Computed values

- PbSnTe2, (11-20) surface slab, roughly 9 Å in thickness, a {110} face of the cubic parent, outermost tellurium substituted with selenium: HSE06 hybrid DFT electron affinity χ 3.72 eV